C12H16K2N12O16Zn (C2/m, #12) by r2SCAN+rVV10 → formation energy -0.89 eV per atom
Ca5GaBi6 (C2/m) by r2SCAN+rVV10 → formation energy -0.70 eV per atom
CrNbHf (Imma, #74) by r2SCAN → formation energy 0.08 eV per atom
Au8Ni4La (I4/mmm, #139) by r2SCAN → formation energy -0.22 eV per atom